Simulation summary

ScGaZnO₄ (space group R3m, #160), same cell size and shape as InGaZnO₄ by hybrid DFT (HSE06) => calculated energy gap 4.00 eV
MgZnAsCl (space group P3m1, #156), at 4.5 GPa by LAK (remark: doubtful: the gap is so narrow that the bands may be crossed or inverted) => calculated minimum vertical band gap 0.231 eV
Ge₂SiC (space group P3m1, #156) by DFT (r2SCAN) => a-axis lattice constant 3.709 angstrom, c-axis lattice parameter 11.97 angstrom, crystallographic density D_x 4.315 g/cm3, average nearest-neighbor distance ⟨d_NN⟩ 2.131 angstrom, shortest center-to-vertex distance in the Ge coordination polyhedron 1.961 angstrom, largest Ge–ligand distance in the first coordination shell 2.428 angstrom
BaSnP2O8 (space group C2/m), -4.5% uniaxial strain along [010] by DFT (r2SCAN) => effective mass of electrons 0.62 m_e
Cs₂CdPbBr₆ (space group P4/mmm, #123) by HSE06@PBE => calculated minimum vertical band gap 2.672 eV
Y3NbO7 (space group Cmmm) by MACE-MPA-0+D3(BJ) (machine-learned potential) => mean atomic volume 13.7 Å^3/atom
ordered MoSe₀.₅Te₁.₅ (space group P3m1, #156), biaxially strained by -0.75% in the (0001) plane by CHGNet 0.3.0+D3(BJ) (machine-learned potential) => mean atomic volume 22.9 Å^3/atom
TiSiO₄ (space group Cmmm, #65) by revPBE => directional harmonic mean hole mass ⟨1/m_h*⟩⁻¹ 1.847 m_e
ScCuCr₂S₄ (space group P4/mmm, #123) by DFT-PBE => heat of formation -0.64 eV/atom
In6P2NAs3 (space group P31m) by DFT-PBE => heat of formation -0.11 eV/atom
SrPbZrSnO₆ (space group Pm, #6) by SevenNet-l3i5 (machine-learned potential) => compression modulus 126 GPa
LaYO₃ (space group P3m1, #156), at 2.5 GPa by PET-OMat-S (machine-learned potential) => mean atomic volume 14.9 Å^3/atom
TiO₂ (space group P4₂/mnm, #136), same cell size and shape as SnO₂ by PET-OMAD-S+D3(BJ) (machine-learned potential) => second-order elastic constant C44 87.63 GPa, Voigt-Reuss-Hill Poisson ratio ν_VRH 0.185, polycrystalline P-wave velocity 7.445 km s⁻¹, polycrystalline shear wave velocity 4.628 km s⁻¹, θ_D^el 663.1 K; vs experiment: unstrained TiO2 (phase not stated): transverse speed of sound 5.13 km/s (298 K); unstrained TiO2 (rutile, P42/mnm): Poisson's ratio 0.28, longitudinal speed of sound 9.26 km/s (polycrystal, Hill average from single-crystal data), Debye temperature 778 K (295 K, calorimetric, specific heat)
GaAlCO (space group P3m1, #156), at 5 GPa by DFT (LDA) (remark: doubtful: the average over energy may be far from the value at the Fermi level itself, and can even change the other way) => DOS within ~0.2 eV of E_F 0.123 states/eV per atom
Sr₆SnPbO₂ (space group Fm-3m, #225) by SevenNet-0 (machine-learned potential) => compression modulus 43 GPa
HfTi₂SiO₈ (space group C2/m, #12) by DFT (r2SCAN) => a-axis lattice constant 8.960 angstrom, lattice parameter b 5.958 angstrom, c-axis lattice parameter 4.576 angstrom, crystallographic density D_x 5.851 g/cm3, average nearest-neighbor distance ⟨d_NN⟩ 1.865 angstrom, ∠(a, c) of the conventional cell 91.04 deg